First-principles data

Task: estimate the DFT-r2SCAN result for YNbO2(TeO3)2 [No. 64].
Answer: V_zz(Y) 2.85 ×10²¹ V/m², asymmetry parameter of the electric field gradient at Y 0.91, V_zz(Nb) 9.71 ×10²¹ V/m², asymmetry parameter of the electric field gradient at Nb 0.56, Nb NQCC (absolute value) 75.2 MHz and highest Nb NQR frequency 12.2 MHz

Q: What does DFT-r2SCAN give for LiAcTeO5 [No. 15]?
A: The V_zz(Li) is 0.167 ×10²¹ V/m², the asymmetry parameter of the electric field gradient at Li is 0.37, the Li NQCC (absolute value) is 0.161 MHz, the highest Li NQR frequency is 0.083 MHz, the V_zz(Ac) is 50.3 ×10²¹ V/m² and the asymmetry parameter of the electric field gradient at Ac is 0.53.

Task: estimate the DFT-r2SCAN result for Ca6Ge5N2 [No. 59].
Answer: V_zz(N) -2.22 ×10²¹ V/m², asymmetry parameter of the electric field gradient at N 0.73, N NQCC (absolute value) 1.10 MHz and highest N NQR frequency 1.02 MHz

Q: What does DFT-r2SCAN give for YScGeSe [No. 160]?
A: The V_zz(Ge) is -0.52 ×10²¹ V/m², the asymmetry parameter of the electric field gradient at Ge is 0.00, the Ge NQCC (absolute value) is 2.48 MHz, the highest Ge NQR frequency is 0.413 MHz, the V_zz(Se) is -1.73 ×10²¹ V/m² and the asymmetry parameter of the electric field gradient at Se is 0.00.

Task: estimate the r2SCAN+rVV10 result for K2ZrBr4Cl2 [C2/m].
Answer: V_zz(K) -0.89 ×10²¹ V/m², asymmetry parameter of the electric field gradient at K 0.10, K NQCC (absolute value) 1.30 MHz, highest K NQR frequency 0.651 MHz, V_zz(Zr) -4.73 ×10²¹ V/m² and asymmetry parameter of the electric field gradient at Zr 0.16

Task: estimate the DFT-r2SCAN result for TaIr3 [No. 194].
Answer: V_zz(Ta) -6.87 ×10²¹ V/m², asymmetry parameter of the electric field gradient at Ta 0.00, Ta NQCC (absolute value) 526 MHz and highest Ta NQR frequency 113 MHz

Task: estimate the DFT-r2SCAN result for SrPdGa3 [No. 63].
Answer: V_zz(Sr) -1.68 ×10²¹ V/m², asymmetry parameter of the electric field gradient at Sr 0.42, Sr NQCC (absolute value) 12.4 MHz and highest Sr NQR frequency 2.03 MHz

Task: estimate the DFT-r2SCAN result for Hf4Co2Al5 [No. 10].
Answer: V_zz(Co) 8.00 ×10²¹ V/m², asymmetry parameter of the electric field gradient at Co 0.37, Co NQCC (absolute value) 81.2 MHz and highest Co NQR frequency 17.2 MHz

Q: What does DFT-r2SCAN give for CaGaO2Br [No. 12]?
A: The V_zz(Ca) is -2.10 ×10²¹ V/m², the asymmetry parameter of the electric field gradient at Ca is 0.73, the Ca NQCC (absolute value) is 2.07 MHz, the highest Ca NQR frequency is 0.419 MHz, the V_zz(Ga) is -6.99 ×10²¹ V/m² and the asymmetry parameter of the electric field gradient at Ga is 0.31.

Task: estimate the DFT-r2SCAN result for BaIrSnGe2 [No. 107].
Answer: V_zz(Ba) 1.34 ×10²¹ V/m², asymmetry parameter of the electric field gradient at Ba 0.00, Ba NQCC (absolute value) 7.63 MHz, highest Ba NQR frequency 3.82 MHz, V_zz(Sn) -14.8 ×10²¹ V/m² and asymmetry parameter of the electric field gradient at Sn 0.00

Q: What does r2SCAN+U+rVV10 give for RbCdFe2Cl8 [No. 12]?
A: The V_zz(Rb) is -4.18 ×10²¹ V/m², the asymmetry parameter of the electric field gradient at Rb is 0.46, the Rb NQCC (absolute value) is 13.5 MHz, the highest Rb NQR frequency is 6.98 MHz, the V_zz(Cd) is -2.73 ×10²¹ V/m² and the asymmetry parameter of the electric field gradient at Cd is 0.26.

Q: What does r2SCAN+rVV10 give for La5BiTe5 [No. 12]?
A: The V_zz(Bi) is 3.10 ×10²¹ V/m², the asymmetry parameter of the electric field gradient at Bi is 0.58, the Bi NQCC (absolute value) is 31.7 MHz and the highest Bi NQR frequency is 5.13 MHz.